DFT results

We ran PET-MAD-S 1.6 (machine-learned potential) on ZrCuSiAs-type LaZnAsO and found that its mean lattice thermal conductivity at 300 K is 6.256 W/(m K), its lattice thermal conductivity across the c axis at 300 K is 7.770 W/(m K), its lattice thermal conductivity along the c axis at 300 K is 3.229 W/(m K) and its mean lattice thermal conductivity at 300 K with a single isotope of each element is 6.300 W/(m K).